First-principles data

Task: estimate the r2SCAN+SOC result for a (100) slab of SrRbCl3 [Pnma] (7.9 Å thin film).
Answer: ionization potential 7.1 eV

Q: What does DFT-LDA give for a (110) slab of CdAg2SiSe2Te2 [Fmm2] (9.1 Å thin film)?
A: The ionization potential is 5.4 eV.

Task: estimate the r2SCAN meta-GGA result for a (10-10) slab of SrBa2S3 [P-3m1] (7.6 Å thin film).
Answer: ionization potential 4.9 eV

Q: What does DFT (PBEsol) give for the (010) surface of MnGa2O4 [C2/m] (6.0 Å film) (remark: not the ground state)?
A: The ionization potential is 4.4 eV.

Q: What does r2SCAN+rVV10 give for a (11-20) slab of Zn3BeSe4 [R3m] (7.8 Å thin film)?
A: The ionization potential is 6.1 eV.

Q: What does DFT (PBEsol) give for the (010) surface of Hf2RuPdBi2 [I-42d] (4.5 Å film)?
A: The ionization potential is 4.1 eV.

Q: What does HSE06 hybrid DFT give for a (001) slab of wolframite-type nickel molybdate (4.9 Å thin film) (remark: not the ground state)?
A: The ionization potential is 8.3 eV.

Task: estimate the HSE06 hybrid DFT result for a (001) slab of ScNaGe2O6 pyroxene (10.7 Å thin film).
Answer: ionization potential 6.9 eV

Task: estimate the r2SCAN+D4 result for the (010) surface of Ga3P2As [Cc] (17.5 Å film).
Answer: ionization potential 5.4 eV

Q: What does HSE06 hybrid DFT give for a (100) slab of SnCu2Te3 [Imm2] (4.3 Å thin film)?
A: The ionization potential is 5.1 eV.

Task: estimate the HSE06 hybrid DFT result for a (100) slab of Al2CuAgTe4 [I-42m] (12.1 Å thin film).
Answer: ionization potential 5.6 eV

Q: What does TASK give for a (100) slab of HgSr2AsSb [Cmc2_1] (9.2 Å thin film)?
A: The ionization potential is 4.2 eV.

Q: What does DFT (PBEsol) give for a (010) slab of PdCsTe [C2/m] (9.1 Å thin film)?
A: The ionization potential is 4.2 eV.

Q: What does r2SCAN+rVV10 give for a (11-20) slab of HgCdTe2 [P3m1] (6.9 Å thin film)?
A: The ionization potential is 5.5 eV.

Q: What does DFT (PBEsol) give for a (010) slab of ScYLa2O6 [P2_1/c] (11.8 Å thin film)?
A: The ionization potential is 5.4 eV.

Q: What does r2SCAN+rVV10 give for the (110) surface of Cs2KCrBr6 [Fm-3m] (7.9 Å film)?
A: The ionization potential is 6.0 eV.

Q: What does r2SCAN+D3(BJ) give for a (100) slab of CuScSSe [C2/m] (12.4 Å thin film)?
A: The ionization potential is 4.8 eV.

Task: estimate the HSE06 hybrid DFT result for the (11-20) surface of InGa3N2As2 [R3m] (9.1 Å film).
Answer: ionization potential 4.8 eV

Task: estimate the DFT-LDA result for the (010) surface of CdHg4SSe4 [Imm2] (4.3 Å film).
Answer: ionization potential 5.6 eV

Q: What does HSE12 give for a (10-10) slab of NiPdF6 [R-3] (7.1 Å thin film)?
A: The ionization potential is 9.0 eV.

Q: What does DFT-LDA give for a free-standing 2D crystal of HMnCl3 [P-1] (2L) (remark: not the ground state)?
A: The ionization potential is 6.2 eV.

Task: estimate the HSE06 hybrid DFT result for a (110) slab of wolframite-type scandium tantalate [P2/c] (3.7 Å thin film).
Answer: ionization potential 7.9 eV

Task: estimate the r2SCAN meta-GGA result for a (010) slab of Ge3SiC [Cm] (7.3 Å thin film).
Answer: ionization potential 4.9 eV

Q: What does HISS+SOC give for a (010) slab of HgPbBaO2Br2 [Cm] (10.3 Å thin film)?
A: The ionization potential is 6.2 eV.

Task: estimate the TASK result for a free-standing 2D crystal of germanium monoxide (GeO) [Pmn2_1] (1-layer).
Answer: ionization potential 6.2 eV

Task: estimate the rev-vdW-DF2 result for the (100) surface of Mg2ZnSSe2 [Cmc21] (12.3 Å film).
Answer: ionization potential 6.2 eV

Q: What does r2SCAN meta-GGA give for a (110) slab of HfInAgS3 [Cmcm] (7.0 Å thin film)?
A: The ionization potential is 5.2 eV.

Task: estimate the r2SCAN meta-GGA result for the (11-20) surface of LaInO3 [P63/mmc] (7.6 Å film).
Answer: ionization potential 5.3 eV

Q: What does TASK give for a (010) slab of Na5Cl4Br [C2/m] (6.0 Å thin film)?
A: The ionization potential is 6.3 eV.

Task: estimate the r2SCAN meta-GGA result for a (100) slab of γ-tellurium dioxide (10.7 Å thin film).
Answer: ionization potential 6.9 eV

Task: estimate the DFT (PBEsol) result for a (101) slab of K2SCl4Br2 [I4/m] (22.7 Å thin film).
Answer: ionization potential 6.2 eV

Q: What does MS-B86bl give for the (110) surface of CsKAgSb [Ama2] (12.8 Å film)?
A: The ionization potential is 2.5 eV.